According to HSE06, Al4Ni2NbTa in Cm, monoclinic has a calculated E_gap of 0.00 eV.
According to HSE06+D3, Sn2SSe3 in Pmn21, orthorhombic has a calculated E_gap of 1.38 eV.
At the HISS level, SnSrS2(100) surface in Pmn21, orthorhombic (10.4 Å thin film) shows a valence band maximum below the vacuum level of 4.22 eV.
At the LDA level, ZnLaSi in P63/mmc, hexagonal shows a N(E) within ~0.4 eV of E_F of 0.606 states/eV per atom.
According to PBEsol, a neutral Vac_Rh center in GaRhMn2 in F-43m, cubic (32 atoms per supercell) (remark: not the ground state; doubtful) has a N(E) within ~0.4 eV of E_F of 0.691 states/eV per atom, a spin polarization near the Fermi level of 26.23 %, a cell spin magnetic moment of 18.86 μB and a highest spin magnetic moment among all atomic sites of 3.581 μB.
At the r²SCAN+D3(BJ) level, MgBrAt in C2/m, monoclinic shows a calculated E_gap of 3.32 eV.
At the PBEsol level, a F_O center (site 3 of 3) in InCuO3 in R3m, rhombohedral (1 of 21 replaced) shows an energy of substitution of -1.21 eV.
At the r²SCAN+rVV10 level, a P_Si center (next to 3 C) in Ge2SiC in Pm, monoclinic (1 of 6 replaced) (remark: doubtful: it includes the strain energy of another functional's geometry) shows an energy of substitution of 1.68 eV.